| Crystal | Space group | Method | Permittivity at 633 nm (ε1) | Permittivity at 633 nm (ε2) |
|---|---|---|---|---|
| Mg$_{2}$Pd$_{8}$Si | Immm | r2SCAN meta-GGA | -7.4 | 21 |
| Y$_{2}$Ni$_{3}$ZnSi$_{4}$ | P$\bar{4}$m2 | r2SCAN meta-GGA | 4.7 | 13 |
| Hf$_{3}$TiP$_{4}$ | P3m1 | r2SCAN meta-GGA | -1.9 | 20 |
| Ca$_{5}$InGa$_{2}$ | I4/mcm | r2SCAN meta-GGA | -4.1 | 18 |
| Ti4CrPd3 | P4/mmm | r2SCAN meta-GGA | -3.1 | 18 |
| La$_{5}$RhS$_{4}$ | I4/mmm | r2SCAN+rVV10 | -1.4 | 4.1 |
| Hf2ZrTiN | P4/mmm | r2SCAN meta-GGA | -1.2 | 16 |
| ZrAsH | P$\bar{6}$m2 | r2SCAN meta-GGA | 24 | 13 |
| Sc$_{4}$Pd$_{3}$Pt$_{2}$ | C2/m | r2SCAN meta-GGA | -2.2 | 13 |
| Y$_{2}$Zn$_{5}$Si | Cmcm | r2SCAN meta-GGA | -2.0 | 23 |
| SrIrGa$_{2}$ | R$\bar{3}$m | r2SCAN meta-GGA | -6.6 | 12 |
| HfNiZn$_{2}$ | Cmcm | r2SCAN meta-GGA | -1.0 | 20 |
| bcc Fe | Im-3m | r2SCAN meta-GGA | -0.11 | 18 |
| La$_{5}$In$_{2}$Si | Pbam | r2SCAN meta-GGA | -1.4 | 21 |
| BaAuGa$_{3}$ | Cmcm | r2SCAN meta-GGA | -5.4 | 17 |
| WRu$_{2}$Be | Fm$\bar{3}$m | r2SCAN meta-GGA | 33 | 25 |
| MoPd$_{6}$Ag | P4/mmm | r2SCAN meta-GGA | -13 | 40 |
| Sc$_{6}$Sb$_{3}$TeSe$_{2}$ | C2/m | r2SCAN meta-GGA | 5.7 | 9.0 |
| Y2Pd4Ga3 | Cmce | r2SCAN meta-GGA | -5.6 | 16 |
| Cu$_{4}$Ga$_{3}$ | R$\bar{3}$ | r2SCAN meta-GGA | -21 | 27 |
| Pd$_{8}$Ga$_{2}$S | C2/m | r2SCAN meta-GGA | 0.12 | 19 |
| Y$_{2}$CuAu$_{3}$Si$_{4}$ | P$\bar{4}$m2 | r2SCAN meta-GGA | 9.0 | 27 |
| RhAs$_{4}$ | P2$_{1}$/c | r2SCAN meta-GGA | 12 | 14 |
| TaSn2 | I4/mcm | r2SCAN meta-GGA | 2.4 | 19 |
| NbSn2 | P6222 | r2SCAN meta-GGA | 11 | 29 |
| Ca$_{3}$Ga$_{11}$ | Immm | r2SCAN meta-GGA | -5.8 | 28 |
| Ba$_{2}$LuReO$_{6}$ | Fm$\bar{3}$m | r2SCAN meta-GGA | 2.9 | 0.06 |
| Y2GeSi2 | Immm | r2SCAN meta-GGA | -0.29 | 22 |
| hexagonal Dy-Cu-Ga compound DyCu₃Ga₂ | P6/mmm, no. 191 | r2SCAN meta-GGA | -4.5 | 14 |
| Hg2GaBr | P21/m | r2SCAN+rVV10 | 19 | 17 |
| Sc2MnSi | Amm2 | r2SCAN meta-GGA | 0.37 | 21 |
| Zr3Rh | P4/mmm | r2SCAN meta-GGA | -9.6 | 27 |